First-principles data

Task: estimate the DFT-r2SCAN result for EuMn₂As₂ (P3̄m1).
Answer: imaginary dielectric function ε2 (interband only) at 0.5 eV 9.5, imaginary dielectric function ε2 (interband only) at 0.75 eV 6.8, imaginary dielectric function ε2 (interband only) at 1 eV 3.9, imaginary dielectric function ε2 (interband only) at 1.25 eV 4.3, imaginary dielectric function ε2 (interband only) at 1.5 eV 4.9 and imaginary dielectric function ε2 (interband only) at 2 eV 8.9

Task: estimate the r2SCAN+U result for Ba₂LaCu₂CoO₇ (Pmmm).
Answer: G-modulus 60.6 GPa, Young's modulus (Y) 156 GPa, Poisson's coefficient ν 0.28, density 6.55 g/cc, incompressibility K 116 GPa and AU 0.39

Q: What does DFT-HSE06 give for TlCaSeBr (R3m)?
A: The theoretical bandgap is 3.0 eV.

Q: What does r2SCAN+rVV10 shifted to the HSE06 gap give for Cd₂(C₄O₄)(OH)₂ (Pbca)?
A: The optical absorption edge at 1 μm⁻¹ (direct transitions only) is 4.12 eV, the theoretical offset of the absorption onset above the band gap is 0.58 eV, the optical absorption edge at 10 μm⁻¹ (direct transitions only) is 4.53 eV, the direct optical absorption coefficient α at λ = 589 nm is 0.00 per μm and the ideal solar cell efficiency for a 0.5 μm thick absorber with direct absorption only is 0.0 %.

Q: What does r2SCAN+rVV10 give for TlCeAlS₄ (P2₁/m)?
A: The V/N is 25 Å³ per atom.

Q: What does DFT-r2SCAN give for Sc4Ge2N (I4/mmm)?
A: The nearest-neighbour Sc–N distance is 2.12 angstrom and the nearest-neighbour Sc–Ge distance is 2.78 angstrom.

Task: estimate the r2SCAN+U result for SrIn2UBr8 (P-1).
Answer: Js 0.050 T

Task: estimate the r2SCAN+rVV10 result for Sr(NH3)2Cl2 (C2/m).
Answer: average Bader volume of Sr 18.8 Å³, average Bader volume of N 20.4 Å³, average Bader volume of H 4.1 Å³ and average Bader volume of Cl 37.6 Å³

Task: estimate the r2SCAN shifted to the HSE06 gap result for Ba₃CdRe₂O₉ (P3̄m1).
Answer: index of refraction at 589 nm for light polarized perpendicular to the c-axis 0.97 and refractive index for 589 nm light polarised parallel to the c-axis 1.71

Task: estimate the DFT-r2SCAN result for ScZr12In3 (P4/mmm).
Answer: ρλ product along the least favorable axis 26.5 ×10⁻¹⁶ Ω m²

Q: What does DFT-r2SCAN give for MnIn₂SbO₈ (Cmmm)?
A: The ⟨μ_spin(Mn)⟩ including induced moments is 2 μ_B.

Task: estimate the r2SCAN+U result for SrZnCo₂F₈ (P2/m).
Answer: me* (DOS) 13 mₑ, effective DOS Nc (T = 300 K) 1.2e+21 per cm³, gap to the next-higher conduction band in the same spin channel 0.00 eV, hole effective mass mh* 37 mₑ, density of states effective mass of holes 16 mₑ and effective density of states at the valence band edge at 300 K 1.6e+21 per cm³

Task: estimate the DFT-HSE06 result for C₂₆H₂₀B₂Cl₂N₄O₄ (P1̄).
Answer: theoretical direct gap Eg^dir 1.89 eV and theoretical band gap with SOC 1.89 eV

Task: estimate the r2SCAN+rVV10 result for NaSnSbBr6 (P42nm).
Answer: Br 4p orbital occupancy per atom 5.4 and mean energy of the filled bromine 4p states measured from the valence band edge -2.56 eV

Q: What does DFT-r2SCAN give for CaTa3S6 (P63/mcm)?
A: The D(EF) is 0.34 per eV per atom.

Task: estimate the r2SCAN+U result for Ac₂ScCrO₆ (P2₁/c).
Answer: Sc 3d orbital occupancy per atom 1.2, mean energy of the filled scandium 3d states measured from the valence band edge -3.50 eV, Cr 3d orbital occupancy per atom 4.1, mean energy of the filled chromium 3d states measured from the valence band edge -2.10 eV, Ac 6d orbital occupancy per atom 1.1 and mean energy of the filled actinium 6d states measured from the valence band edge -3.38 eV